DFT results

LDA on r2SCAN+rVV10 geometries run on freestanding (101)-oriented Hf0.5Zr0.5O2 thin film 8 cation layers thick, cut from the ferroelectric orthorhombic Pca2_1 phase, polar axis c, Hf and Zr in alternate planes, with 2 × (O replaced by 2 F) on each face per 37 Å² cell (remark: not checked against measurements; includes the effect of the field from its faces' net charge; the bare film is only metastable; it may have no barrier to the lower form; only metastable) finished: formation energy of the F-substituted slab from the clean slab and HF with loss of H2O, per O replaced by 2 F (negative if favourable) = -2.649 eV
one-shot HSE06 on r2SCAN+rVV10 orbitals and geometries run on a free-standing (011) film of 8 cation layers cut from polar orthorhombic (Pca21) HfO2, polar axis c, with 1 × (F⁻ added on the positive face and O replaced by F on the negative face) per 37 Å² cell (remark: not checked against measurements; the bare film is only metastable) finished: reaction energy per pair of surface charges added to the bare film, consuming HF and releasing H2O (negative = favorable) = -3.799 eV, shift in bulk-based ionization potential from the bare-slab value (averaged over both surfaces) = 1.34 eV
LDA on r2SCAN+rVV10 geometries run on freestanding (001)-oriented ZrO2 thin film 6 cation layers thick, cut from the ferroelectric orthorhombic Pca2_1 phase, polar axis c, with 2 HCl taken up on each face per 27 Å² cell, faces named by its polarization as cut (remark: not checked against measurements; the film left that phase as it relaxed, and what it became depends on the search; rough, as the bare film leaves this phase) finished: average adsorption energy E_ads per HCl molecule, referenced to the clean slab (negative if favourable) = -1.823 eV